Calculated properties

| formula | space group | system | method | remark | result |
|---|---|---|---|---|---|
| Nb₂PtZr | #40 | under 3 GPa pressure | DFT-PBEsol | - | average volume per atom 17.4 Å³ per atom |
| Ba₅Bi₂OSe | #123 | - | DFT-r2SCAN | - | bulk modulus B0 35 GPa |
| ordered W₀.₇₅Mo₀.₂₅O₃ | #25 | +1% biaxial (010) strain at constant perpendicular cell length | DFT-PBEsol | doubtful | orientationally averaged effective hole mass (harmonic average) 1.662 m0 |
| Fe₅NiPt₄ | #47 | under biaxial strain of +2.4% in the (001) plane | PBEsol+DMFT | - | maximum PM-phase persistent d-shell moment 2.613 Bohr magnetons; largest equal-time local magnetic moment of any d shell 2.831 Bohr magnetons |